Computed values

Crystal, Space group, System, Functional, Result
TaPt2SSe5, Cm, -, r²SCAN+D3(BJ), lattice constant a 18.37 angstrom; cell length b 3.600 angstrom; c 5.949 angstrom
Cr8Ru, I4/mmm, -, GGA-PBEsol, lattice constant a 8.526 angstrom; c 2.838 angstrom; mass density 8.325 g/cc; average distance from each atom to its closest neighbor 2.408 angstrom; shortest interatomic distance 2.343 angstrom
ZrNiGe half-Heusler, -, "(110) face, 4.1 Å thick", r²SCAN+rVV10, E_vac − E_VBM 4.0 eV
InGaTe, -, "(11-20) film, about 8 Å thick, with Y for the outermost In", optB88-vdW, work function φ 4.1 eV
tin monocarbide, C2/m, -, r²SCAN, mass density 6.463 g/cc; average distance from each atom to its closest neighbor 1.856 angstrom; lattice constant a 10.29 angstrom; cell length b 3.500 angstrom; c 7.563 angstrom; β (conventional cell) 99.52 degrees
SrMg5P4, P-3m1, "(11-20) face, 4.2 Å thick", GGA-PBEsol, electron affinity χ 3.1 eV
Ti3Ir2Pt, -, "(101) film, ~11 Å thick ({301} of the parent tetragonal lattice), outermost Ir replaced by Co", vdW-DF2, "near-Fermi-level density of states (DOS, window half-width ≈ 0.2 eV) 0.912 states/eV per atom; spin polarization near the Fermi level 2.98 %; largest local magnetic moment (spin contribution) 0.367 Bohr magnetons"
ReOF2, -, "neutral point defect V_Re in a sheet, 32-atom simulation cell", r²SCAN, out-of-plane distance between the outermost atoms 5.071 angstrom; average outward displacement of the defect's nearest neighbors -0.508 angstrom; maximum host-atom displacement 3.291 angstrom
TaW2Mo3C3, Cm, "neutral Mo vacancy (site 2 of 3), 27-atom cell, from the pure elements", PET-OMat-S (machine-learned potential), formation enthalpy 2.7 eV
SrRh4Si3, P4/mmm, "neutral point defect Si_Rh, 32-atom simulation cell", r²SCAN, average outward displacement of the defect's nearest neighbors 0.177 angstrom; maximum host-atom displacement 0.256 angstrom
YGaN2, P3m1, "(11-20) face, 3.5 Å thick", HSEsol, E_vac − E_VBM 4.2 eV
LaY3Ni14, R3m, -, r²SCAN, mass density 8.077 g/cc; average distance from each atom to its closest neighbor 2.509 angstrom; lattice constant a 4.907 angstrom; c 36.29 angstrom; average distance from Y to its 16 nearest neighbors 3.019 angstrom; average distance from La to its 16 nearest neighbors 3.030 angstrom